DFT results

When YZnGa2 [P4/mmm] is calculated with DFT (r2SCAN), the enthalpy of formation is -0.49 eV per atom.
We ran rev-vdW-DF2 on BaMgSbF [P4/nmm, No. 129] and found that its enthalpy of formation is -2.00 eV per atom.
When BaZn2GeAs [I4mm] is calculated with vdW-DF3-opt2, the enthalpy of formation is -0.48 eV per atom.
We ran hybrid DFT (HSE06) on Ni8Al3B [P422, No. 89] and found that its enthalpy of formation is -0.19 eV per atom.
When CaAgSb [F-43m] is calculated with RPA@r2SCAN, the enthalpy of formation is -0.69 eV per atom.
We ran DFT (r2SCAN) on DyNi2O6 [P-31m] and found that its enthalpy of formation is -1.63 eV per atom.
When sulvanite-type copper vanadium telluride is calculated with TM, the enthalpy of formation is -0.19 eV per atom.
We ran DFT (LDA) on Hg2SnGeP4 [I-4] and found that its enthalpy of formation is 0.01 eV per atom.
We ran MACE-MPA-0+D3(BJ) (machine-learned potential) on Cs3AgAuI [I4/mmm, No. 139] and found that its enthalpy of formation is -0.63 eV per atom.
When Cd2Hg2ZnS5 [Cm] is calculated with DFT (r2SCAN), the enthalpy of formation is -0.61 eV per atom.
When Cs4HCl2Br [P2/m] is calculated with vdW-DF-cx, the enthalpy of formation is -1.91 eV per atom.
When VCoGe [F-43m, No. 216] is calculated with DFT (LDA), the enthalpy of formation is -0.50 eV per atom.